Crystal; Space group; Theory; Remark; Compression modulus [GPa]
NbWMo4; Cmm2; DFT (PBEsol); -; 269
IrAu8; I4/mmm; DFT (PBEsol); -; 191
ScMn3S4; Pm-3m; DFT (PBEsol); not the ground state; 71
TiPd2Sn; I4/mmm; PET-OMat-S (machine-learned potential); -; 141
Sn2SeSO10; C2; r2SCAN meta-GGA; -; 63
ScNiLiAl; Imm2; DFT (PBEsol); -; 95
Ba3Ga2Ge2; Immm; DFT (PBEsol); -; 36
BaSrZn2SiSn; P3m1; DFT (PBEsol); -; 46